Calculated properties

[AM05] face-centered cubic Pt: C33 = 360 GPa, C44 = 76.6 GPa, C66 = 76.6 GPa; vs experiment: C44 = 76.5 GPa (fcc)